{"formula": "gaseous SiF4", "case": "name: silicon tetrafluoride", "xc": "ωB97M-V//ωB97X-D3(BJ)", "remark": "the ion is at best metastable", "weight of Si-centered 3s orbitals in the relaxed anion's excess-electron orbital [%]": 37, "weight of Si-centered 3p orbitals in the relaxed anion's excess-electron orbital [%]": 27, "weight of F-centered 2p orbitals in the relaxed anion's excess-electron orbital [%]": 22, "added-electron orbital character not attributable to occupied free-atom shells (geometry-optimized anion) [%]": 12, "rms radius of the added electron's orbital at the anion equilibrium geometry [Å]": 1.7}